Task: estimate the r2SCAN+rVV10 result for monoclinic (P21/c) HfO2 with Lu on 6.25% of the cation sites and compensating vacancies on 1.56% of the O sites (clamped to the polar phase's (111) plane at -2% biaxial strain, in its own lowest orientation, one quasi-random Hf30Lu2O63 cell) (remark: the monoclinic phase is strongly distorted).
Answer: effective coordination number (ECN) of Lu 6.1, average bond length lav of Lu 2.193 angstrom, effective coordination number (ECN) of Hf 6.3, average bond length lav of Hf 2.109 angstrom, effective coordination number (ECN) of O 3.3 and average bond length lav of O 2.117 angstrom